Calculated properties

Task: estimate the r²SCAN result for PdPtB [P2/m].
Answer: electronic density of states N(EF) with SO coupling 0.24 per eV per atom

Q: What does r²SCAN give for Hg2B12H12 [P21/c]?
A: The average Bader volume of Hg is 28.4 Å^3, the average Bader volume of B is 6.7 Å^3 and the average Bader volume of H is 10.6 Å^3.

Q: What does r²SCAN+U+rVV10 give for RbLiMn2Cl6 [C2/c]?
A: The EFG Vzz (Rb) is -3.21 ×10²¹ V/m², the EFG asymmetry parameter η at the Rb site is 1, the Rb quadrupolar coupling magnitude is 10.4 MHz, the highest zero-field quadrupole resonance frequency of the Rb nuclei is 5.99 MHz, the EFG Vzz (Li) is -0.048 ×10²¹ V/m² and the EFG asymmetry parameter η at the Li site is 0.95.

Q: What does r²SCAN give for ZrCo5Ga7 [Imm2]?
A: The magnetic moment per atom is 0.50 μB per atom.

Q: What does r²SCAN give for PtAuAl2 [P4mm]?
A: The L* value is 76, the color coordinate a* is 5, the CIE b* is 2 and the C* is 6.

Task: estimate the r²SCAN result for Rb2Sb4O11 [C2/m].
Answer: elastic stiffness C44 28.6 GPa, elastic stiffness C55 50.7 GPa, elastic stiffness C66 36.6 GPa, elastic stiffness C15 33.6 GPa, elastic stiffness C25 7.2 GPa and elastic stiffness C35 7.3 GPa

Task: estimate the r²SCAN result for LaAuGe3 [I4mm] (remark: elastically unstable).
Answer: elastic stiffness C11 95.6 GPa, elastic stiffness C12 107 GPa, elastic stiffness C13 58.9 GPa, elastic stiffness C33 146 GPa, elastic stiffness C44 30.3 GPa and elastic stiffness C66 20.3 GPa

Q: What does r²SCAN + SOC give for CaYMn4Ge4 [P4/mmm]?
A: The MAE density is 0.62 MJ/m³ and the E_MCA is 0.18 meV per magnetic atom.

Task: estimate the r²SCAN result for BaAgSn2 [Cmcm].
Answer: crystal density 6.71 g/cm^3

Q: What does r²SCAN give for Ca2RhPdP2 [Pmc2_1]?
A: The elastic stiffness C44 is 57.1 GPa, the elastic stiffness C55 is 39.2 GPa and the elastic stiffness C66 is 29.7 GPa.

Q: What does r²SCAN+U+rVV10 give for KBiNiBr6 [P312]?
A: The hole eff. mass (ab plane) is 7.3 m0 and the c-axis hole effective mass is 8.5 m0.

Q: What does r²SCAN + SOC give for Sc(SeO3)(OH) [P-1]?
A: The VB spin splitting is 0.00 meV, the spin-splitting parameter α of the valence band is 0.00 eV Å, the conduction-band spin splitting Δc is 0.00 meV and the linear spin-splitting coefficient of the conduction band is 0.00 eV Å.

Task: estimate the r²SCAN result for LaScMgSn2 [I-4m2].
Answer: spectral position of the reflectivity minimum 450 nm and reflectivity at the dip wavelength 39 %

Q: What does r²SCAN+rVV10 give for SrAg2HgBr6 [R3]?
A: The distance between the nearest mercury and bromine atoms is 2.78 angstrom, the distance between the nearest silver and bromine atoms is 2.80 angstrom and the distance between the nearest strontium and bromine atoms is 3.00 angstrom.

Q: What does r²SCAN give for Pd3CdH [Pm-3m]?
A: The EFG Vzz (Pd) is -3.07 ×10²¹ V/m², the EFG asymmetry parameter η at the Pd site is 0.00, the Pd quadrupolar coupling magnitude is 49.0 MHz, the highest zero-field quadrupole resonance frequency of the Pd nuclei is 14.7 MHz, the EFG Vzz (Cd) is 0.00 ×10²¹ V/m² and the EFG Vzz (H) is 0.00 ×10²¹ V/m².

Q: What does r²SCAN give for Dy3Ni6Si2 [Im-3m]?
A: The distance between the nearest nickel and silicon atoms is 2.39 angstrom and the distance between the nearest dysprosium and nickel atoms is 2.79 angstrom.

Q: What does r²SCAN+rVV10 give for BiCu3O2(SeO3)2Cl [Pmmn]?
A: The E_above_hull is 0.0 meV per atom, the cohesion energy is 3.94 eV atom⁻¹, the crystal density is 5.50 g/cm^3 and the formation energy E_f calculated with spin–orbit coupling (SOC) is -0.941 eV atom⁻¹.
When it is measured, the density is 5.42 g/cm³ (francisite, calculated from X-ray cell).

Task: estimate the r²SCAN+rVV10 result for C6H10GdN3O11P2 [C2/c].
Answer: n(H 1s) per atom summed over filled states 0.6 and occupied H 1s band center relative to the valence band maximum -5.23 eV

Task: estimate the r²SCAN result for IrPd5Al6 [Immm].
Answer: 400–700 nm absorption cross section per volume of a sphere in water in the small-particle limit 32 μm²/μm³ and 700–1350 nm absorption cross section per volume of a sphere in water in the small-particle limit 2.3 μm²/μm³

Q: What does r²SCAN give for La2RhGa4Sn2 [I4/mmm]?
A: The Ga quadrupolar coupling magnitude is 9.28 MHz and the highest zero-field quadrupole resonance frequency of the Ga nuclei is 5.16 MHz.

Q: What does r²SCAN give for YCoZn4 [F-43m]?
A: The heat of formation is -0.18 eV atom⁻¹.

Task: estimate the HSE result for Cs3RbNp2Se6 [C2/m].
Answer: calculated energy gap 1.75 eV

Q: What does r²SCAN+rVV10 give for La2Te5O13 [P-1]?
A: The DOS effective mass m*_DOS (holes) is 4.4 m0, the valence band effective density of states Nv at room temperature is 2.3e+20 cm⁻³ and the VB1–VB2 splitting is 0.06 eV.

Q: What does r²SCAN+rVV10 give for ScTeCl [Pmmn]?
A: The calculated minimum direct band gap is 0.87 eV and the calculated Eg (with SOC) is 0.57 eV.